formula	space group	system	theory	average electron effective mass [m0]
matlockite (PbFCl)	P4/nmm	at 6 GPa	AM05	0.39